At the GGA-PBEsol level, Hf5Pb (Cmmm) shows a density of states within about 0.2 eV of the Fermi energy of 0.906 states/eV per atom.
According to HSE, Ir3Si2Y (P6/mmm, hexagonal) has a density of states within about 0.2 eV of the Fermi energy of 0.209 states/eV per atom, a G_Hill of 137.3 GPa, an E_VRH of 343.2 GPa, a c11 of 406.9 GPa, a c12 of 105.4 GPa and a c13 of 139.6 GPa.
At the GGA-PBEsol level, AgInSn (R3m, rhombohedral) (remark: doubtful: it relaxed to a cell whose proportions differ from the given one's by over 8%) shows a density of states within about 0.2 eV of the Fermi energy of 0.428 states/eV per atom and an average band velocity magnitude at E_F of 10.42 10⁵ m/s.
At the r²SCAN level, NiPt5Rh4 (P3m1, trigonal) shows a density of states within about 0.2 eV of the Fermi energy of 1.149 states/eV per atom, an electron spin polarization in an energy window around E_F of -13.41 % and a max. atomic spin moment m_s of 1.353 μ_B.